crystal; space group; system; theory; remark; result
FeIrMnAl; F-43m; -; DFT-LDA; -; "electronic DOS in a window of about ±0.4 eV centered on the Fermi energy 1.037 states/eV per atom; spin polarization around the Fermi energy 20.39 %; maximum local spin moment 2.345 μB"
In7GaPAs7; P1; neutral Ga-on-As antisite (site 4 of 7), 32-atom cell, from the pure elements; DFT-LDA; doubtful: it includes the strain energy of another functional's geometry; ΔEf 1.5 eV